Simulation summary

compound & symmetry & method & calculated bandgap energy [eV] \\
\hline
trigonal In$_{6}$Se$_{5}$S & P3m1 & rev-vdW-DF2 & 0.18 \\